With DFT (r2SCAN), we obtain for HfPd3Co3Ge4 (Pm, no. 6) a mean bond length at the Co site for 11-fold coordination of 2.671 Å and a mean bond length at the Pd site for 11-fold coordination of 2.718 Å.
With rVV10, we obtain for Sb_{Te} in 1T-silicon ditelluride (P-3m1, no. 164) (1 in 36) (remark: doubtful) a substitution energy of 0.51 eV.
Calculations on the (110) surface of NiRu4Zr5 (P4/mmm, no. 123) (4.5 Å film) with hybrid DFT (HSE06) yield a calculated electronic band gap of 0.00 eV.
Calculations on neutral Ar_{i} in Zn4Pt2La (P4_2/mnm, no. 136) (28-atom cell) with hybrid DFT (HSE06) yield a N(E) within ~0.4 eV of EF of 0.288 states/eV per atom.
Calculations on Sr_{Y} in In2ScYN4 (P2_1/m, no. 11) (1 in 4) with hybrid DFT (HSE06) yield a calculated largest gap near EF of 2.015 eV and a calculated E_gap (HOMO-LUMO) of 0.000 eV.
With HSEsol, we obtain for a (11-20) surface slab of CuScO2 (about 10 Å thick, with Y for the outermost Sc) a calculated electronic band gap of 2.89 eV.
Calculations on the (10-10) surface of Co4Fe (P-3m1, no. 164) (8.5 Å film) with DFT-PBEsol yield a γ_surf of 2.63 J m⁻².
Calculations on the (110) surface of Ir4Ru (I4/m, no. 87) (4.3 Å film) with optB88-vdW yield a N(E) within ~0.2 eV of EF of 1.964 states/eV per atom.